| compound | symmetry | case | theory | remark | result |
|---|---|---|---|---|---|
| Ti2CS | P6_3/mmc | - | PET-OMat-S (machine-learned potential) | - | ΔH_f -1.28 eV per atom |
| WMoCuAl5 | P4/mmm | neutral Mo-on-Cu antisite, 32-atom cell, from the pure elements | DFT-PBEsol | doubtful: it includes the strain energy of another functional's geometry | formation enthalpy 1.18 eV |
| 6H-zinc sulfide(10-10) slab | P6_3mc | film 11.1 angstroms in thickness | PET-OMat-S (machine-learned potential) | - | surface energy per unit area 0.74 J/m2 |
| GaTe | R3m | sheet, 3 layers | PBE+D3(BJ) | - | mean NN distance 2.564 Å; thickness between the outermost atoms 21.61 Å; mean interlayer distance 8.300 Å |
| RuAl2(100) slab | I4/mmm | film 6.2 angstroms in thickness | DFT-PBEsol | - | electron work function 4.41 eV |
| chromium dioxide | - | slab model of the (001) surface, ~7 Å thick | DFT-r2SCAN | - | EA 6.30 eV |
| WSiO4 | I-4m2 | Al substituting for W, 1 in 4 | DFT (LDA) | - | calculated largest energy gap near the Fermi level 2.338 eV; calculated ε(lowest unoccupied) − ε(highest occupied) 0.161 eV |
| HfCoNiSi2 | I-4m2 | - | DFT (LDA) | - | magnetic moment per atom 0.00 Bohr magnetons per atom |
| diiron boride(101) slab | I4/mcm | film 4.8 angstroms in thickness | DFT (LDA) | - | electronic DOS in a window of about ±0.2 eV centered on the Fermi energy 0.834 states/eV per atom; spin polarisation in the vicinity of the Fermi level -40.85 %; highest spin magnetic moment among all atomic sites 2.598 μ_B |
| Mo2ReS6 | Cm | - | PBE+D3(BJ) | - | mean interlayer distance 5.982 Å |
| ZrGeTe4 | Cmc21 | (110) surface, 7.7 Å film | DFT-PBE | - | E_vac − E_VBM 4.74 eV |
| orthorhombic lead fluoride(001) slab | - | film 7.8 angstroms in thickness | HSE06@PBE | - | E_vac − E_VBM 7.70 eV |